First-principles data

At the hybrid DFT (HSE06) level, interstitial boron (B_i) in baddeleyite-type hafnium oxide (charge 0, spin 1/2, about C1 symmetry, nucleus: Hf with 7 O at 2.04 to 2.24 Å, 3.22 Å from the atom with the most spin) (remark: hardly checked against measurements for such a metal; this charge is never the stable one; the orbital term is left out, and may be large; the isotropic part lacks core polarization) shows a principal ¹⁷⁷Hf hyperfine value (smallest in size) of 19.3 MHz, a principal ¹⁷⁷Hf hyperfine value (middle in size) of 19.9 MHz and a principal ¹⁷⁷Hf hyperfine value (largest in size) of 22.8 MHz.

According to hybrid DFT (HSE06), a nitrogen-for-oxygen substitution (N_O) in zircon-type hafnium silicate (charge 0, spin 1/2, about Cs symmetry, nucleus: Hf with 7 O at 2.10 to 2.29 Å and 1 N at 2.16 Å, 2.16 Å from the atom with the most spin) (remark: the isotropic part lacks core polarization) has a principal ¹⁷⁷Hf hyperfine value (smallest in size) of -21.1 MHz, a principal ¹⁷⁷Hf hyperfine value (middle in size) of -22.9 MHz and a principal ¹⁷⁷Hf hyperfine value (largest in size) of -25.5 MHz.

At the hybrid DFT (HSE06) level, F on O's site next to interstitial H in HfZrO4 (Pc) (polar orthorhombic phase, Hf and Zr in alternate (001) planes, charge -1, spin 1/2, on the O site with 1 Hf and 2 Zr at a mean 2.11 Å, about C1 symmetry, nucleus: Hf with 7 O at 2.04 to 2.25 Å, 3.45 Å from the atom with the most spin) (remark: hardly checked against measurements for such a metal; this charge is never the stable one; the isotropic part lacks core polarization) shows a principal ¹⁷⁷Hf hyperfine value (smallest in size) of 16.7 MHz, a principal ¹⁷⁷Hf hyperfine value (middle in size) of 17.4 MHz and a principal ¹⁷⁷Hf hyperfine value (largest in size) of 17.7 MHz.